DFT results

Q: What does rev-vdW-DF2 give for the F-transfer step from adsorbed AlHF to the Rh(111) surface, AlHF* → AlH* + F*?
A: The Al-F distance in the transition state (breaking bond) is 2.73 Å, the magnitude of the transition state's imaginary frequency (rigid slab) is 142 cm-1, the net Bader charge on the adsorbate in the transition state is 0.63 e and the zero-point correction to the forward barrier is -0.03 eV.

Q: What does rev-vdW-DF2 give for AlF* → Al* + F* on IrAl(110) (Al/Ir termination)?
A: The Al-F distance in the transition state (breaking bond) is 3.09 Å, the magnitude of the transition state's imaginary frequency (rigid slab) is 26 cm-1, the net Bader charge on the adsorbate in the transition state is 0.26 e and the zero-point correction to the forward barrier is -0.03 eV.

Task: estimate the rev-vdW-DF2 result for F atom transfer from adsorbed Al(CH3)F to the Al-terminated Al3Ta(110) surface, leaving Al(CH3)*.
Answer: Al-F distance in the transition state (breaking bond) 2.53 Å, magnitude of the transition state's imaginary frequency (rigid slab) 104 cm-1, net Bader charge on the adsorbate in the transition state -0.57 e and zero-point correction to the forward barrier -0.02 eV

Task: estimate the rev-vdW-DF2 result for AlH(CH3)2F* -> AlH(CH3)2* + F* on γ-TiAl(110) with Al termination.
Answer: Al-F distance in the transition state (breaking bond) 3.39 Å, magnitude of the transition state's imaginary frequency (rigid slab) 83 cm-1, net Bader charge on the adsorbate in the transition state -1.88 e and zero-point correction to the forward barrier -0.02 eV